DFT results

| Compound | Space group | System | Functional | Remark | Electron work function [eV] |
|---|---|---|---|---|---|
| BiSbSc$_{2}$Te$_{6}$ | - | P$_{\mathrm{Te}}$ center (site 1 of 6) in a sheet, on 1 of 12 sublattice sites | LDA | doubtful | 6.00 |
| tetragonal Ni$_{2}$ScZr$_{2}$ | #127 | (101) face, t$_{film}$ = 10.4 Å | r²SCAN | - | 3.49 |
| tetragonal Rh$_{4}$Ru | #87 | (001) face, t$_{film}$ = 3.8 Å | r²SCAN | - | 5.13 |
| tetragonal RhSn$_{2}$ | #140 | (101) face, t$_{film}$ = 8.5 Å | r²SCAN | - | 4.48 |
| ZrCuGa | P-6m2 | (11-20) surface, 10.4 Å film | r2SCAN+D3(BJ)-ATM | - | 4.31 |
| rhombohedral Mo$_{5}$Ti$_{2}$ | #166 | (0001) face, t$_{film}$ = 12.7 Å | GGA-PBEsol | - | 4.03 |
| (100) tetragonal Mn₂ErGe₂ surface | I4/mmm, no. 139 | 5.8 Å thick film | r²SCAN | doubtful: the cell isn't fully relaxed | 4.00 |
| C$_{6}$Hf$_{5}$Ta | - | (010)-oriented slab, film thickness ~15 Å, {110}-oriented with respect to the parent cubic axes, B in place of the outermost C | HISS | - | 4.23 |
| SiY$_{3}$ | - | (010)-oriented slab, with a thickness of about 14 Å | HSE | doubtful: this k-mesh is coarse for a metal | 3.06 |
| Mn3Ga2Al2 | - | (100) film, about 8 Å thick (on the ordered crystal's own axes), with Tl for the outermost Al | LDA | - | 4.52 |
| tetragonal ordered Zr$_{0.2}$Ti$_{0.8}$ | #87 | (110) face, t$_{film}$ = 13.9 Å | optB88-vdW | - | 2.84 |
| tetragonal CuHf$_{4}$Rh | #123 | (110) face, t$_{film}$ = 9.0 Å | GGA-PBEsol | - | 4.01 |
| PtTe5 | - | (100) film, about 10 Å thick | mTASK | - | 4.51 |
| monoclinic Fe$_{3}$Ni$_{7}$ | #12 | (110) face, t$_{film}$ = 13.4 Å | LDA | - | 4.66 |
| rhombohedral Mn$_{3}$Te$_{8}$V | #166 | 2D sheet, 1L nanosheet | HISS | doubtful: this k-mesh is coarse for a metal | 5.33 |
| monoclinic HfSSe$_{3}$Sn | #6 | 2D sheet, 3-layer-thick film | rVV10 | - | 6.05 |
| hexagonal RuO$_{3}$ (ruthenium(VI) oxide) | #182 | (11$\bar{2}$0) face, t$_{film}$ = 4.7 Å | GGA-PBEsol | - | 6.53 |
| monoclinic Mo$_{4}$Ta$_{4}$W$_{3}$ | #12 | (110) face, t$_{film}$ = 8.9 Å | SG4 | - | 4.43 |
| hexagonal AlMg$_{2}$Pd | #194 | (0001) face, t$_{film}$ = 8.6 Å | GGA-PBEsol | - | 3.03 |
| Bi$_{2}$GaSbTe$_{6}$ | - | As$_{\mathrm{Te}}$ center (site 5 of 6) in a sheet, on 1 of 12 sublattice sites | r2SCAN+SOC | - | 5.24 |
| triclinic BaGa$_{2}$Ni$_{3}$ | #2 | (001) face, t$_{film}$ = 13.9 Å | HSE | - | 3.02 |
| V2Sn3Se10 | C2/m | sheet, 2 layers | r²SCAN | - | 5.90 |
| orthorhombic IrY$_{3}$ | #62 | (100) face, t$_{film}$ = 7.2 Å | LDA | - | 2.51 |
| rhombohedral Ir$_{4}$Rh | #166 | (10$\bar{1}$1) face, t$_{film}$ = 7.0 Å | r2SCAN+SOC | - | 5.24 |